Relaxed structures from a DFT study of vanadium (V, which isn't a vacancy) on Al's site in Al8SbAs7 (F-43m)

They can include metastable forms and reference structures, such as a clean host or a free molecule. Learned potentials proposed many of the starting structures, and made any amorphous part.

A periodic cell (Al31As28Sb4V, charge -2, net moment 4 μB), relaxed in DD-RSH-CAM:
64
Lattice="0 11.485 0 -11.485 0 0 0 0 11.485" pbc="T T T"
Sb -5.753 5.733 0.034
Sb -11.383 0.103 0.085
Al -4.311 1.426 1.432
Al -10.06 7.175 1.432
Al -7.294 4.192 1.483
Al -1.462 4.294 1.463
Al -4.24 7.246 1.488
Al -7.192 10.025 1.463
Al -1.451 10.035 1.457
V -9.779 1.706 1.588
As -5.753 2.845 2.862
As -0.118 2.881 2.923
As -8.641 5.733 2.862
As -2.893 5.746 2.87
As -5.74 8.593 2.87
As -0.01 8.61 2.864
As -8.605 11.368 2.924
As -2.877 11.476 2.864
Al -7.279 1.454 4.22
Al -10.032 4.207 4.22
Al -1.503 7.231 4.244
Al -4.255 9.983 4.244
Al -1.477 1.441 4.323
Al -4.326 4.285 4.29
Al -7.201 7.16 4.29
Al -10.046 10.009 4.323
As -8.624 2.863 5.734
As -2.9 2.873 5.744
As -5.756 5.731 5.731
As -8.613 8.586 5.744
As -2.875 8.611 5.749
As -0.011 11.475 5.736
Sb -5.736 0.011 5.75
Sb -11.475 5.751 5.75
Al -10.057 1.429 7.172
Al -4.23 1.493 7.249
Al -1.513 4.247 7.23
Al -7.197 4.289 7.173
Al -4.319 7.168 7.175
Al -9.993 7.256 7.249
Al -7.239 9.973 7.23
Al -1.44 10.046 7.187
As -5.725 2.872 8.584
As -0.015 2.867 8.597
As -8.614 5.761 8.584
As -2.881 5.75 8.62
As -5.736 8.605 8.62
As -0.008 8.625 8.629
As -8.62 11.471 8.596
As -2.861 11.478 8.629
Al -7.159 1.43 9.986
Al -1.459 1.461 10.027
Al -4.263 4.244 9.998
Al -10.056 4.327 9.986
Al -7.242 7.223 9.998
Al -10.025 10.027 10.027
Al -1.44 7.176 10.059
Al -4.311 10.046 10.059
As -8.514 2.973 11.256
As -2.876 2.865 11.479
As -0.009 5.724 11.483
As -8.621 8.611 11.479
As -2.858 8.628 11.483
As -5.762 11.477 11.482
